DFT results

[harmonic transition-state theory on RPBE//rev-vdW-DF2] the reaction RuO(EtCp)* → Ru(EtCp)* + O* on Ru(10-15): decadic logarithm of the forward rate coefficient in s⁻¹ at 200 °C = 9.7, decadic logarithm of the forward rate coefficient in s⁻¹ at 300 °C = 10.4, decadic logarithm of the forward rate coefficient in s⁻¹ at 400 °C = 10.8, log10(k_rev/s⁻¹) at 300 °C, per site at unit coverages = 1.8
[transition-state theory on rev-vdW-DF2//r2SCAN+rVV10] methylated amorphous SiO2 with 2.8 Si-CH3/nm² and 1.4 OH/nm² (model of SiOCH), HfCl4 adsorbed on a full inhibitor layer of bis(dimethylamino)dimethylsilane (bound by SiMe2(NMe2)2 + H* → SiC4H12N* + C2H7N; 0.7 per nm²), lateral cell area: 1.45 nm² (remark: not checked against measurements; one patch of a glass that a learned potential made; the slab may have a lower form; with estimated vibrations): log10 of the first-order rate constant for molecular desorption in s⁻¹ at 150 °C = 12.8
[scalar-relativistic MP2] neutral V atom interacting with a neutral Ge atom in vacuum, different orbitals for different spins, lowest state found (remark: less sure, as one determinant describes the pair poorly; unlike r2SCAN's): net number of unpaired electrons at 1.2 Å = 1, net number of unpaired electrons at 1.3 Å = 1, net number of unpaired electrons at 2.2 Å = 1
[rev-vdW-DF2] cyclo[CCHCH2CHCHCHCHCH] on the Al termination of θ-CuAl2(001): net atoms-in-molecules (AIM) charge of the adsorbate = -2.60 e, ΔΦ_ads at an area of 1.46 nm² per adsorbate = 0.04 eV, top harmonic vibrational frequency of the adsorbed species = 3031 cm-1
[DD-r2SCAN] 4H-carborundum, tungsten in an interstitial position (W_i), most stable geometry for each charge state (remark: not checked against measurements): P_min (q = +2, E_F at VBM), lowest principal value of the elastic dipole tensor P_ij (P > 0 for expansion) = 17.7 eV, median eigenvalue of P_ij for q = +2 and E_F = E_v (positive = lattice expansion) = 25.5 eV, highest elastic dipole principal value for the defect with charge +2, Fermi level at the top of the valence band (expansion positive) = 25.8 eV
[DFT (r2SCAN)] Si (elemental silicon), vacancy–indium complex (V_Si–In_Si), net spin moment: 1 μB for charge 0, 2 μB for charge -1 (remark: it has rearranged away from the named sites; the spin is unsure; such values missed their lab check): emission linewidth at 0 K for electron capture by the 0 charge state = 0.06 eV, full width at half maximum of the emission band at 0 K for hole capture at charge -1 = 0.06 eV
[HSE06-D3(BJ)//r2SCAN+rVV10] clean GaN(11-20), reaction SiH4(g) → SiH3* + H* (dissociative adsorption; SiH3 goes to the N atom and H to the Ga atom) at two bonded surface atoms (bare Ga and bare N), 1.14 nm² cell (remark: r2SCAN+rVV10 missed its lab check on barriers): activation energy from the adsorbed state = 0.42 eV, apparent barrier referenced to separated reactants = -0.38 eV, E_a,rev = 1.62 eV, overall barrier height, largest energy difference between any state and a later, higher one = 0.42 eV
[a collision-limit estimate on ωB97M-V//PBE0-D3(BJ) with Lindemann falloff] gas-phase reaction AlH(CH3)Cl → AlH(CH3) + Cl (remark: not checked against measurements): lg(k_upper / s⁻¹) at 300 °C, 100 Pa of N2 = -30.6